interstitial hydrogen near the interface between amorphous HfO$_2$ and the underlying amorphous In$_2$O$_3$ (distance to interface 1 = 3.2 Å, in a-In$_2$O$_3$, CN(O) = 1 at q = +1, CN(In) = 1 at q = -1) was studied in HSE06 (remark: one site in one model; one charge is only metastable; includes a wider rearrangement of the stack; this method missed its lab check), where its transition level above valence band of amorphous In2O3 (+1/0) equals 6.60 eV, its transition level below conduction band of amorphous In2O3 (+1/0) equals -4.56 eV, its transition level above valence band of amorphous HfO2 (+1/0) equals 6.85 eV and its transition level below conduction band of amorphous HfO2 (+1/0) equals -1.29 eV.